First-principles data

compound & case & method & remark & result \\
\hline
amorphous multicomponent oxide with In, Ga and Zn cations in a mole ratio of 3:1:1 & In atom (neighbours O at 2.12, 2.15, 2.15, 2.17 and 2.34 Å; nearest metal In at 3.13 Å; 2.12 Å from the defect) with the most spin in its sphere at an O vacancy (charge +1; the missing O was bonded to 3 In and 1 Zn; nearest metals In at 2.1 Å, In at 2.3 Å, Zn at 2.6 Å, In at 2.7 Å and Zn at 2.9 Å) & HSE06 on r2SCAN geometries & a learned potential made the glass; it may ionize in a larger cell; this form is never the stable one in HSE06 & s-channel spin population in the atom's projector augmented-wave sphere 0.056 electrons; p-orbital spin population in the atom's PAW sphere 0.027 electrons; d-orbital spin population in the atom's PAW sphere 0.007 electrons \\
amorphous multicomponent oxide with In, Ga and Zn cations in a mole ratio of 5:1:3 & O atom (neighbours Zn at 1.96 Å (which has 3 O), In at 2.10 Å (6 O), Zn at 2.10 Å (5 O), In at 2.21 Å (5 O); 3.01 Å from the defect) at an O vacancy (charge +1; the missing O was bonded to 2 In and 2 Zn; nearest metals Zn at 1.7 Å, In at 2.1 Å, In at 2.2 Å, Zn at 2.9 Å and Zn at 3.4 Å) & HSE06 on r2SCAN geometries & a learned potential made the glass; the structure isn't a minimum in HSE06; it may ionize in a larger cell; this form is never the stable one in HSE06 & s-channel spin population in the atom's projector augmented-wave sphere 0.005 electrons; p-orbital spin population in the atom's PAW sphere 0.035 electrons \\
amorphous Ga-Zn oxide (Ga:Zn = 1:2) & O atom (neighbours Ga at 1.90 Å (which has 3 O), Zn at 1.97 Å (4 O), Zn at 2.02 Å (4 O), Zn at 2.05 Å (4 O); 2.77 Å from the defect) at an O vacancy (charge +1; the missing O was bonded to 1 Ga and 3 Zn; nearest metals Ga at 1.7 Å, Zn at 1.8 Å, Zn at 2.6 Å, Zn at 2.6 Å and Zn at 3.5 Å) & HSE06 on r2SCAN geometries & a learned potential made the glass; this form is never the stable one in HSE06 & s-channel spin population in the atom's projector augmented-wave sphere 0.008 electrons; p-orbital spin population in the atom's PAW sphere 0.058 electrons \\
gallium zinc oxide (amorphous, 2 Ga per 1 Zn) & O atom (neighbours Ga at 1.86 Å (which has 4 O), Zn at 1.97 Å (4 O), Zn at 2.09 Å (5 O); H at 2.10 Å; 2.09 Å from the defect) at an O vacancy holding two H (charge +1; as two H on metals; the missing O was bonded to 2 Ga and 2 Zn; nearest metals Ga at 2.2 Å, Zn at 2.4 Å, Ga at 2.4 Å, Zn at 2.6 Å and Ga at 3.6 Å) & LAK on r2SCAN geometries & a learned potential made the glass; this form is never the stable one in HSE06 & s-channel spin population in the atom's projector augmented-wave sphere 0.007 electrons; p-orbital spin population in the atom's PAW sphere 0.162 electrons \\
amorphous InGaZnO4 & H atom (neighbours Zn at 1.76 Å (which has 4 O); nearest O at 2.40 and 2.43 Å) with the most spin in its sphere at interstitial H (charge 0; as H on metal; nearest metals Zn at 1.8 Å, Zn at 2.4 Å, Ga at 2.4 Å, In at 2.5 Å and In at 2.9 Å) & HSE06 on r2SCAN geometries & a learned potential made the glass; this form is never the stable one in HSE06 & s-channel spin population in the atom's projector augmented-wave sphere 0.265 electrons \\
amorphous multicomponent oxide with In, Ga and Zn cations in a mole ratio of 2:3:1 & In atom (neighbours O at 2.08, 2.09, 2.14 and 2.31 Å; H at 2.07 Å; nearest metal Ga at 2.95 Å; 1.93 Å from the defect) at an O vacancy holding one H (charge 0; as H on metal; the missing O was bonded to 1 In and 2 Ga; nearest metals Ga at 1.9 Å, In at 1.9 Å, Ga at 2.1 Å, Ga at 3.1 Å and Ga at 3.6 Å) & HSE06 on r2SCAN geometries & a learned potential made the glass; this form is never the stable one in HSE06 & s-channel spin population in the atom's projector augmented-wave sphere 0.051 electrons; p-orbital spin population in the atom's PAW sphere 0.029 electrons; d-orbital spin population in the atom's PAW sphere 0.008 electrons \\
indium zinc oxide (amorphous, 1 In per 2 Zn) & Zn atom (neighbours O at 1.91, 1.97 and 2.00 Å; H at 1.64 Å; nearest metal Zn at 2.72 Å; 1.64 Å from the defect) at an O vacancy holding one H (charge 0; as H on metal; the missing O was bonded to 1 In and 3 Zn; nearest metals Zn at 2.0 Å, Zn at 2.2 Å, Zn at 2.3 Å, In at 2.4 Å and Zn at 2.7 Å) & HSE06 on r2SCAN geometries & a learned potential made the glass; it may ionize in a larger cell; this form is never the stable one in HSE06 & s-channel spin population in the atom's projector augmented-wave sphere 0.003 electrons; p-orbital spin population in the atom's PAW sphere 0.005 electrons; d-orbital spin population in the atom's PAW sphere 0.001 electrons \\
gallium zinc oxide (amorphous, 5 Ga per 1 Zn) & Ga atom (neighbours O at 1.80, 1.82, 1.84 and 1.88 Å; nearest metal Ga at 3.01 Å; 4.89 Å from the defect) at an O vacancy (charge +1; the missing O was bonded to 3 Ga; nearest metals Ga at 1.8 Å, Ga at 2.1 Å, Ga at 2.6 Å, Ga at 3.1 Å and Ga at 3.1 Å) & r2SCAN & a learned potential made the glass; this form is never the stable one in HSE06 & s-channel spin population in the atom's projector augmented-wave sphere 0.001 electrons; p-orbital spin population in the atom's PAW sphere 0.001 electrons; d-orbital spin population in the atom's PAW sphere 0.001 electrons \\
amorphous multicomponent oxide with In, Ga and Zn cations in a mole ratio of 3:1:2 & Zn atom (neighbours O at 1.95, 1.99, 2.03 and 2.06 Å; H at 1.72 Å; nearest metal Zn at 2.84 Å; 1.72 Å from the defect) at interstitial H (charge 0; as H on metal; nearest metals Zn at 1.7 Å, Zn at 1.9 Å, Zn at 2.7 Å, In at 3.0 Å and Zn at 3.1 Å) & HSE06 on r2SCAN geometries & a learned potential made the glass; the structure isn't a minimum in HSE06; this form is never the stable one in HSE06 & s-channel spin population in the atom's projector augmented-wave sphere 0.000 electrons; p-orbital spin population in the atom's PAW sphere 0.009 electrons; d-orbital spin population in the atom's PAW sphere 0.061 electrons \\
amorphous multicomponent oxide with In, Ga and Zn cations in a mole ratio of 1:2:1 & In atom (neighbours O at 2.05, 2.24, 2.26, 2.29 and 2.57 Å; nearest metal Ga at 2.90 Å; 1.96 Å from the defect) with the most spin in its sphere at an O vacancy (charge +1; the missing O was bonded to 3 In; nearest metals In at 2.0 Å, In at 2.2 Å, In at 2.8 Å, Ga at 3.3 Å and Ga at 3.9 Å) & HSE06 on r2SCAN geometries & a learned potential made the glass; this form is never the stable one in HSE06 & s-channel spin population in the atom's projector augmented-wave sphere 0.110 electrons; p-orbital spin population in the atom's PAW sphere 0.053 electrons; d-orbital spin population in the atom's PAW sphere 0.009 electrons \\
amorphous multicomponent oxide with In, Ga and Zn cations in a mole ratio of 1:1:4 & O atom (neighbours Ga at 1.83 Å (which has 4 O), Ga at 1.85 Å (3 O), Zn at 1.97 Å (4 O); 2.92 Å from the defect) at an O vacancy (charge +1; the missing O was bonded to 1 In, 1 Ga and 2 Zn; nearest metals Ga at 1.8 Å, Zn at 2.0 Å, In at 2.5 Å, Zn at 2.6 Å and Ga at 3.2 Å) & LAK on r2SCAN geometries & a learned potential made the glass; this form is never the stable one in HSE06 & s-channel spin population in the atom's projector augmented-wave sphere 0.003 electrons; p-orbital spin population in the atom's PAW sphere 0.059 electrons \\
amorphous In-Ga-Zn oxide (In:Ga:Zn = 2:1:3) & In atom (neighbours O at 2.08, 2.14, 2.19, 2.21, 2.31 and 2.41 Å; nearest metal Zn at 2.99 Å; 4.99 Å from the defect) at an O vacancy (charge +1; the missing O was bonded to 2 In, 1 Ga and 1 Zn; nearest metals In at 1.9 Å, Zn at 2.2 Å, Ga at 2.3 Å, In at 2.8 Å and Zn at 3.7 Å) & r2SCAN & a learned potential made the glass; this form is never the stable one in HSE06 & s-channel spin population in the atom's projector augmented-wave sphere 0.005 electrons; p-orbital spin population in the atom's PAW sphere 0.003 electrons; d-orbital spin population in the atom's PAW sphere 0.001 electrons \\
amorphous multicomponent oxide with In, Ga and Zn cations in a mole ratio of 2:1:2 & In atom (neighbours O at 2.10, 2.11, 2.17, 2.24 and 2.25 Å; nearest metal In at 3.10 Å; 3.14 Å from the defect) at an O vacancy (charge +1; the missing O was bonded to 2 Ga and 1 Zn; nearest metals Ga at 1.7 Å, Zn at 2.0 Å, Ga at 2.3 Å, Zn at 3.0 Å and In at 3.1 Å) & LAK on r2SCAN geometries & a learned potential made the glass; it may ionize in a larger cell; this form is never the stable one in HSE06 & s-channel spin population in the atom's projector augmented-wave sphere 0.003 electrons; p-orbital spin population in the atom's PAW sphere 0.000 electrons; d-orbital spin population in the atom's PAW sphere 0.000 electrons \\
amorphous multicomponent oxide with In, Ga and Zn cations in a mole ratio of 2:1:1 & In atom (neighbours O at 2.04, 2.10, 2.11 and 2.18 Å; nearest metal Zn at 2.94 Å; 2.47 Å from the defect) at an O vacancy (charge +1; the missing O was bonded to 3 In and 1 Zn; nearest metals In at 2.1 Å, Zn at 2.2 Å, In at 2.3 Å, In at 2.5 Å and Ga at 3.3 Å) & HSE06 on r2SCAN geometries & a learned potential made the glass; it may ionize in a larger cell; this form is never the stable one in HSE06 & s-channel spin population in the atom's projector augmented-wave sphere 0.011 electrons; p-orbital spin population in the atom's PAW sphere 0.002 electrons; d-orbital spin population in the atom's PAW sphere 0.000 electrons \\
indium gallium oxide (amorphous, 1 In per 1 Ga) & In atom (neighbours O at 2.07, 2.10, 2.15, 2.21 and 2.21 Å; nearest metal Ga at 3.15 Å; 2.45 Å from the defect) at an O vacancy (charge +1; the missing O was bonded to 3 In and 1 Ga; nearest metals Ga at 2.1 Å, In at 2.1 Å, In at 2.3 Å, In at 2.5 Å and Ga at 3.3 Å) & HSE06 on r2SCAN geometries & a learned potential made the glass; this form is never the stable one in HSE06 & s-channel spin population in the atom's projector augmented-wave sphere 0.008 electrons; p-orbital spin population in the atom's PAW sphere 0.001 electrons; d-orbital spin population in the atom's PAW sphere 0.001 electrons \\
gallium zinc oxide (amorphous, 1 Ga per 5 Zn) & Zn atom (neighbours O at 1.98, 2.00, 2.01 and 2.18 Å; nearest metal Zn at 2.71 Å; 3.96 Å from the defect) at interstitial H (charge 0; as H on metal; nearest metals Zn at 1.7 Å, Zn at 1.7 Å, Ga at 2.9 Å, Zn at 3.0 Å and Zn at 3.1 Å) & HSE06 on r2SCAN geometries & a learned potential made the glass; the structure isn't a minimum in HSE06; this form is never the stable one in HSE06 & s-channel spin population in the atom's projector augmented-wave sphere -0.002 electrons; p-orbital spin population in the atom's PAW sphere 0.000 electrons; d-orbital spin population in the atom's PAW sphere 0.003 electrons \\